According to PBEsol, SrGa4 (space group I4/mmm, tetragonal) has a formation energy of -0.45 eV atom⁻¹.

At the LDA level, Ba2ScTaO6 (space group P4/mmm, tetragonal) shows a formation energy of -3.52 eV atom⁻¹.

According to PBE, CaB6 (space group Pm-3m, cubic) has a formation energy of -0.41 eV atom⁻¹. Experimentally, it has a formation enthalpy of -28.6 kcal/mol, or -0.177 eV/atom (298 K).

At the PET-MAD-S 1.6 (machine-learned potential) level, Ga3AlN2As2 (space group Cm, monoclinic) shows a formation energy of -0.38 eV atom⁻¹.

At the WC level, Au3Sn (space group Pm-3m, cubic) shows a formation energy of -0.05 eV atom⁻¹.

According to LDA, Pb2NbSnO6 (space group I4mm, tetragonal) (remark: doubtful: it includes the strain energy of another functional's geometry) has a formation energy of -1.97 eV atom⁻¹.

According to PBE+D3(BJ), γ-CuI has a formation energy of -0.29 eV atom⁻¹. As measured, CuI (F-43m) has a formation enthalpy of -67.8 kJ/mol (298.15 K).

According to PBEsol, BaSeO4 (space group F-43m, cubic) has a formation energy of -1.54 eV atom⁻¹. Experiment gives BaSeO4 (Pnma) a formation enthalpy of -280 kcal/mol, or -2.024 eV/atom (298 K).

According to PET-OMat-S (machine-learned potential), WNbCo6 (space group P4/mmm, tetragonal) has a formation energy of -0.11 eV atom⁻¹.

At the PBEsol level, Li3Co2VO6 (space group C2/m) shows a formation energy of -1.83 eV atom⁻¹.

At the PBE+D3(BJ) level, AlBP2 (space group Amm2, orthorhombic) shows a formation energy of 0.22 eV atom⁻¹.

At the SevenNet-l3i5 (machine-learned potential) level, ordered RuSi0.25Ge0.75 (space group R3, rhombohedral) shows a formation energy of -0.38 eV atom⁻¹.

At the PBE level, HfNbSi4 (space group Amm2) shows a formation energy of -0.47 eV atom⁻¹.

At the rev-vdW-DF2 level, CdSnS2 (space group P4mm) shows a formation energy of -0.37 eV atom⁻¹.

At the PBE level, CoRu2Si6 (space group P-3m1, trigonal) shows a formation energy of -0.33 eV atom⁻¹.

At the PET-OMAD-S (machine-learned potential) level, Si4C3Ge (space group P3m1, trigonal) (remark: doubtful: it includes the strain energy of another functional's geometry) shows a formation energy of 0.04 eV atom⁻¹.

At the r2SCAN+rVV10 level, HfOTe (space group P3m1, trigonal) shows a formation energy of -2.08 eV atom⁻¹.

At the PBEsol level, ordered Sn0.5Ge0.5 (space group P63/mmc, hexagonal) shows a formation energy of 0.15 eV atom⁻¹.

At the SevenNet-0 (machine-learned potential) level, ordered Nb0.5Ta0.5W (space group P4/mmm, tetragonal) shows a formation energy of -0.17 eV atom⁻¹.

According to MACE-MPA-0 (machine-learned potential), Al3P2Sb (space group Imm2, orthorhombic) has a formation energy of -0.44 eV atom⁻¹.

According to PET-MAD-S 1.6 (machine-learned potential), Li2BC2 (space group I4/mmm, tetragonal) has a formation energy of 0.70 eV atom⁻¹.

At the LAK level, Bi2IrAlO6 (space group P4/mmm, tetragonal) (remark: doubtful: it includes the strain energy of another functional's geometry) shows a formation energy of -1.40 eV atom⁻¹.

According to PET-MAD-S 1.6 (machine-learned potential), NaCsGeCl6 (space group F-43m, cubic) has a formation energy of -1.49 eV atom⁻¹.

According to SevenNet-l3i5 (machine-learned potential), VSiC2 (space group P63mc, hexagonal) has a formation energy of 0.02 eV atom⁻¹.